Simulation summary

We ran optB88-vdW on monoclinic CrF₂ (chromous fluoride) (P2₁/c, No. 14) and found that its ΔEf is -2.4 eV/atom. When it is measured, the formation enthalpy is -2.694 eV/atom (298 K). We ran DFT (PBE) on Co3S4 (Fd-3m) (remark: in its own antiferromagnetic order) and found that its magnetic moment per atom is 0.0 Bohr magnetons per atom. We ran r²SCAN+D4 on trigonal PtSe₂ (platinum(IV) selenide) (P3̄m1, No. 164) (remark: the same as without the splitting, since it is a metal in r²SCAN+D4) and found that its highest zone-centre mode frequency (LO/TO splitting included) is 229 cm^-1. When monoclinic ZrSe₃ (zirconium triselenide) (P2₁/m, No. 11) (on the r2SCAN+rVV10 structure) is calculated with GLLB-SC, the calculated electronic band gap is 1.0 eV. In experiments on it, the optical gap is 1.25 eV (ZrSe3 type).